First-principles data

RPBE ΔSCF on r²SCAN+rVV10 geometries gives a Co atom (bonded to H and 4 C, and to 3 Rh of the surface) of intact adsorbed CoCp2 on bare Rh(111) slab (coverage 1.01 per nm²) (remark: its lab check passed, but had no case like this; partly dissociated, with a bond stretched by over 18%; includes a rearrangement of the slab; its calibration, in a metal, may not carry over; about the mean of a spin-split line; less sure for a transition metal in a compound) a Co 2p3/2 binding energy (referenced to the Fermi level, calibrated to one measured line) of 777.70 eV.
r²SCAN ΔSCF on r²SCAN+rVV10 geometries predicts that a surface Co atom (bonded to 9 Co, and to O and C of the adsorbate; level with the adsorbate-free surface's top heavy atom; one of 2 alike) beside the adsorbed product of the step Mo(CO)6 → Mo(CO)5* + CO* on bare Co(0001) slab (coverage 1.19 per nm²) (remark: its lab check passed, but had no case like this; its calibration, in a metal, may not carry over; the product may have lower forms; about the mean of a spin-split line) has a Co 2p3/2 binding energy (referenced to the Fermi level, calibrated to one measured line) of 778.38 eV.